Task: estimate the r2SCAN result for neutral As on the In site (site 2 of 2) in InGaAs2 [R3m] (32-atom cell, from the pure elements) (remark: doubtful: it includes the strain energy of another functional's geometry).
Answer: E_form 2.0 eV

Q: What does PBE give for La2O2Se [P-3m1] (remark: doubtful: it includes the strain energy of another functional's geometry)?
A: The heat of formation is -3.0 eV/atom.

Task: estimate the MACE-MPA-0 (machine-learned potential) result for the HgCd2S2Se (11-20) surface [P3m1] (6.4 Å film).
Answer: surface energy γ 0.3 J/m2

Q: What does MACE-MPA-0 (machine-learned potential) give for BaSrTiSnO6 [F-43m]?
A: The volume is 13 Å³/atom.

Q: What does r2SCAN give for a (11-20) slab of YAlO3 (yttrium orthoaluminate) [R-3c] (8.0 Å film)?
A: The EA is 2.1 eV.

Task: estimate the PBEsol result for a (100) film of IrO2 (about 11 Å thick, with Se for the outermost O).
Answer: WF 5.0 eV

Q: What does PBEsol give for SnSi2S2O4 [P1] (remark: doubtful)?
A: The hole effective mass m_h* harmonically averaged over directions is 1.992 m_e.

Q: What does SevenNet-0 (machine-learned potential) give for a neutral W-on-Te antisite in NbWS2Te2 [P-6m2] (24-atom cell, from the pure elements) (remark: doubtful: it includes the strain energy of another functional's geometry)?
A: The E_form is 2.9 eV.

Task: estimate the PW91 result for the CSi3 (11-20) surface [P3m1] (5.1 Å film) (remark: doubtful: it includes the strain energy of another functional's geometry).
Answer: surface energy γ 1.0 J/m2

Task: estimate the LDA result for Cl substituting for O (site 1 of 4) in MgZn3O4 [P3m1] (1 in 16) (remark: doubtful: it includes the strain energy of another functional's geometry).
Answer: ΔE_sub 2.5 eV

Task: estimate the PBE result for Ag7In3 [P3m1].
Answer: average DOS within approximately ±0.4 eV of the Fermi level 0.325 states/eV per atom

Task: estimate the PBE result for a neutral native Ga interstitial in In2GaAlP4 [P3m1] (32-atom cell).
Answer: calculated largest eigenvalue gap in the neighborhood of the Fermi level 0.896 eV and calculated energy gap between occupied and unoccupied states 0.000 eV
Experimentally, undoped Al0.25Ga0.25In0.5P (alloy, F-43m) has a band gap of 2.25 eV (disordered alloy, at direct-indirect crossover composition).

Q: What does r2SCAN give for ilmenite cadmium metastannate [R-3]?
A: The volume is 13 Å³/atom.

Task: estimate the PBE+U result for a (010) slab of CrF2 (chromium difluoride) [P2_1/c] (9.3 Å film).
Answer: total magnetic moment per atom 1.3 μB per atom

Q: What does PBE give for the (010) surface of MnCoP [Pnma] (5.2 Å film)?
A: The average DOS within approximately ±0.2 eV of the Fermi level is 0.647 states/eV per atom, the spin polarization ratio near the Fermi energy is -9.48 % and the highest spin magnetic moment among all atomic sites is 3.147 Bohr magnetons.

Task: estimate the PBE+D3(BJ) result for a neutral vacancy on the S sublattice (site 2 of 4) in Hf3ZrS8 [P-3m1] (36-atom cell).
Answer: mean outward displacement of first-shell atoms from the defect site 0.322 angstrom and maximum host-atom displacement 0.339 angstrom